Calculated properties

CaO(100)/BeS(100) junction | r2SCAN+rVV10 with HSE06 band edges | E$_v$(CaO) - E$_v$(BeS) -1.55 eV | E$_c$(CaO) - E$_c$(BeS) -0.316 eV
Rb$_2$O(111)/RbH(100) junction, coincidence cell 2 | r2SCAN+rVV10 with HSE06 band edges | E$_v$(Rb$_2$O) - E$_v$(RbH) 0.917 eV | E$_c$(Rb$_2$O) - E$_c$(RbH) -0.238 eV
1L Sb$_2$Te$_3$/Rh(111) interface | r2SCAN+rVV10 with HSE06 band edges (remark: this method failed a lab check: a barrier's change between two contacts, against spectra) | n-SBH -0.144 eV | p-SBH 0.878 eV
KBr(100) deposited on Ba$_3$GeO(010) | r2SCAN+rVV10 | work of interfacial separation 0.387 J/m^2 | minimum atom–atom distance between film and substrate 2.65 Å | dipole potential step across the interface 0.0137 eV
film of Os on a-HfO$_2$ | DFT (r2SCAN) (remark: a learned potential made the glass) | Φ$_m$ of the separated electrode 4.88 eV | unrelaxed W$_{ad}$ 2.29 J/m^2
Ni$_2$Ge/InGaAs$_2$(110) metal-semiconductor junction | r2SCAN with HSE06 band edges (remark: this method failed a lab check: a barrier's change between two contacts on one III–V crystal; this method failed a lab check: a barrier's change between two nitrides or other such compounds on Si or Ge) | n-SBH -0.179 eV | p-SBH 0.698 eV
TiO$_2$(112) [I4$_1$/amd] deposited on Sb$_2$Se$_3$(100) | r2SCAN+rVV10 | work of interfacial separation 0.235 J/m^2 | minimum atom–atom distance between film and substrate 2.57 Å | dipole potential step across the interface 0.552 eV
AlPt$_2$LiO$_6$ (R3) | DFT (r2SCAN) | D$_{calc}$ 8.61 g/cc | cohesive energy per atom 4.84 eV per atom
Li$_2$Te(110) deposited on LuNiSb(110) | r2SCAN+rVV10 | work of interfacial separation 1.37 J/m^2 | minimum atom–atom distance between film and substrate 2.74 Å | dipole potential step across the interface -0.841 eV
bcc W(110) deposited on AlNbO$_4$(001) | r2SCAN+rVV10 (remark: this method failed a lab check: work of separation) | work of interfacial separation 1.33 J/m^2
Er$_5$Si$_3$/Si(111) metal-semiconductor junction | DFT (r2SCAN) | interfacial energy γ 0.700 J/m^2
two-layer SnO slab | r2SCAN+rVV10 (remark: this method failed a lab check: normal stiffness) | perpendicular interlayer spring constant per unit area (k$_⊥$) 84.5 GPa/nm
InAs/AlAs$_{0.25}$Sb$_{0.75}$ heterojunction, (001) orientation, at the in-plane lattice constant of In$_{0.875}$Al$_{0.125}$As | HSE06 with spin–orbit coupling | E$_c$(AlAs$_{0.25}$Sb$_{0.75}$) - E$_c$(InAs) 1.23 eV | E$_v$(InAs) - E$_v$(AlAs$_{0.25}$Sb$_{0.75}$) -0.0683 eV | theoretical bandgap of InAs 0.308 eV | theoretical bandgap of AlAs$_{0.25}$Sb$_{0.75}$ 1.47 eV
Cr$_4$V$_2$Ta$_3$ (Imma) | DFT (PBEsol) | volume per atom 13.8 Å³/atom
Fm-3m Au(100) on C2/m Ga2O3(100) | r2SCAN+rVV10 (remark: this method failed a lab check: work of separation) | work of interfacial separation 0.686 J/m^2
MgO(100)/CaP(10$\bar{1}$0) junction | r2SCAN+rVV10 with HSE06 band edges | E$_v$(MgO) - E$_v$(CaP) -3.70 eV | E$_c$(MgO) - E$_c$(CaP) 1.97 eV
NaBr(110)/cubic CdSe(110) junction, coincidence cell 3 | r2SCAN+rVV10 with HSE06 band edges | E$_v$(NaBr) - E$_v$(CdSe) -1.65 eV | E$_c$(NaBr) - E$_c$(CdSe) 2.29 eV
ScSi/Cd$_2$SeTe(110) metal-semiconductor junction | r2SCAN with HSE06 band edges (remark: this method failed a lab check: a barrier's change between two contacts on one III–V crystal; this method failed a lab check: a barrier's change between two nitrides or other such compounds on Si or Ge) | n-SBH 0.0916 eV | p-SBH 1.00 eV
ZnRuHf$_2$ (Fm$\bar{3}$m) | DFT (r2SCAN) | ΔH$_f$ -0.43 eV per atom
a-Hf$_{0.9}$Al$_{0.1}$O$_{1.95}$/GaN stack | dielectric-dependent PBE0 (remark: a learned potential made the glass) | theoretical band gap of the dielectric 6.07 eV
LaZn$_5$(11$\bar{2}$1)/BAs(110) contact | r2SCAN+rVV10 with HSE06 band edges (remark: this method failed a lab check: a barrier's change between two metals on one substrate) | n-SBH 1.48 eV | p-SBH 0.269 eV
InAs$_{0.875}$Sb$_{0.125}$/In$_{0.1875}$Al$_{0.8125}$As$_{0.5}$Sb$_{0.5}$ heterojunction, (001) orientation, at the in-plane lattice constant of GaSb | HSE06 with spin–orbit coupling | E$_c$(In$_{0.1875}$Al$_{0.8125}$As$_{0.5}$Sb$_{0.5}$) - E$_c$(InAs$_{0.875}$Sb$_{0.125}$) 1.16 eV | E$_v$(InAs$_{0.875}$Sb$_{0.125}$) - E$_v$(In$_{0.1875}$Al$_{0.8125}$As$_{0.5}$Sb$_{0.5}$) 0.101 eV | theoretical bandgap of InAs$_{0.875}$Sb$_{0.125}$ 0.135 eV | theoretical bandgap of In$_{0.1875}$Al$_{0.8125}$As$_{0.5}$Sb$_{0.5}$ 1.40 eV
Fm-3m Na2O(110) on P-43m Cu3NbSe4(110) | r2SCAN+rVV10 with HSE06 band edges | E$_v$(Na$_2$O) - E$_v$(Cu$_3$NbSe$_4$) -0.616 eV | E$_c$(Na$_2$O) - E$_c$(Cu$_3$NbSe$_4$) 0.827 eV
BaF$_2$(111)/Fe$_2$O$_3$(0001) junction | r2SCAN+rVV10 with HSE06 band edges | E$_v$(BaF$_2$) - E$_v$(Fe$_2$O$_3$) -3.37 eV | E$_c$(BaF$_2$) - E$_c$(Fe$_2$O$_3$) 2.02 eV